Compound, Space group, Case, Method, Remark, Result
amorphous InGaO_x (In/Ga = 3/1), -, "O atom (bonded to 4 In at 2.02 to 2.24 Å), sample 6, generated by quenching, no defect introduced", r2SCAN meta-GGA, such values missed their lab check; a learned potential made the glass, quadrupole coupling C_Q of ¹⁷O -2.35 MHz; field-gradient asymmetry η 0.59
B diffusion along the Σ5 (310)[001] symmetric tilt grain boundary in fcc Rh, -, -, r2SCAN meta-GGA, this method missed its lab check, "activation energy including any defect formation (along [001]) 1.12 eV; activation energy including any defect formation (along [1-30]) 0.96 eV; activation energy in the easiest direction minus the bulk's -1.20 eV; activation energy in the easiest direction minus the bulk's, plus the segregation energy -2.28 eV"
diamond cubic Si, Fd-3m, "interstitial Rh, charge +1, spin 1, about Td symmetry, nucleus: Si with 4 Si at 2.33 to 2.40 Å and 1 Rh at 2.48 Å, 2.48 Å from the atom with the most spin, mean of 4 alike", HSE06 hybrid DFT, the isotropic part lacks core polarization, principal ²⁹Si hyperfine value (smallest in size) -1.02 MHz; principal ²⁹Si hyperfine value (middle in size) -13.0 MHz; principal ²⁹Si hyperfine value (largest in size) -13.0 MHz
diamond-cubic Ge, Fd-3m, "interstitial Fe, charge +1, 3 unpaired electrons", r²SCAN + T-matrix, "not checked against measurements; leaves out scattering by the defect's spin or reorientation; rough, as its electronic state depends on the k-points; rough, as an atom is too loosely held to be harmonic", "lowest resonant phonon-scattering frequency (sharp or broad, from the scattering phase shifts) 1.0 THz"
TiN, Fm-3m, "in shear on (111) along [1-10], other stresses relaxed", RPBE, not checked against measurements; in r2SCAN an instability sets in before the peak, engineering shear strain at the peak stress 24.5 %
wurtzite AlN, P63mc, "W on Al's site, charge 0, spin 3/2, about Cs symmetry, nucleus: Al with 4 N at 1.87 to 1.90 Å, 3.1 Å from the atom with the most spin, mean of 2 alike", DD-PBE0 on HSE06 geometries, the ground state is unsure; the isotropic part lacks core polarization, isotropic ²⁷Al hyperfine coupling a 8.37 MHz; axial ²⁷Al hyperfine coupling b (A∥ = a + 2b) 0.75 MHz
"rhenium cluster containing 4 atoms, supported on titanium(0001)", -, lowest-energy 3D or upright configuration, DFT (PBEsol), the program warned about an electronic state; the slab's magnetism may be an artefact, shortest Re-Re distance within the cluster 2.37 Å; shortest distance to a surface Ti atom 2.41 Å; net Hirshfeld spin moment on the cluster 0.0 μB; adhesion energy against the free cluster frozen in this shape (positive if bound) 16.54 eV
reaction H2O* + O* → 2 OH* on Si/Ti-terminated C54-TiSi2(131) (axes a < b < c), -, -, r²SCAN+rVV10//rev-vdW-DF2, the same calculation in rev-vdW-DF2 missed its lab check, activation barrier from the separately adsorbed reactants 0.50 eV
GaN, -, "(Mn_Ga–V_Ga) defect complex, charge 0, spin 5/2, about Cs symmetry, nucleus: N with 3 Ga at 1.92 to 1.93 Å, 3.86 Å from the atom with the most spin, mean of 2 alike", PBEsol on HSE06 geometries, may be spin-contaminated; not a gapped ground state in this method, isotropic ¹⁴N hyperfine coupling a 4.79 MHz; axial ¹⁴N hyperfine coupling b (A∥ = a + 2b) 5.81 MHz; quadrupole coupling eQVzz/h of ¹⁴N 2.50 MHz; net spin on the atom (in its Voronoi cell) 0.648 electrons
hydrogen loss from adsorbed SiHN(CH₃)₂ (SiHN(CH₃)₂* → SiN(CH₃)₂* + H*) on the Mo/Si-terminated (110) slab of tetragonal MoSi₂, -, -, r²SCAN+rVV10//rev-vdW-DF2, not checked against measurements, reaction energy (each species adsorbed separately) 0.18 eV
product complex of the gas-phase silylation Mo(CH2CHCH2)Cp(CO)2 + SiHCl3 → Mo(SiCl3)Cp(CO)2 + CH3CHCH2, -, 2S+1 = 1, ωB97X-D3(BJ), -, entropy at 298 K and 1 bar relative to the separated reactants -182.0 J/(mol K); C-Si distance (shorter additional bond between the two reactants) 2.56 Å; C-Si Mayer bond order (shorter additional bond between the two reactants) 0.17; C-Si distance (longer additional bond between the two reactants) 2.64 Å; C-Si Mayer bond order (longer additional bond between the two reactants) 0.13; total Hirshfeld charge on the first reactant's atoms 0.19 e
the reaction NH3* → NH2* + H* on Ru(0001) precovered with 3.9 C2H5 per nm², -, 1.02 nm² cell, optB88-vdW//rev-vdW-DF2, not checked against measurements, reaction energy (each species adsorbed separately) -0.21 eV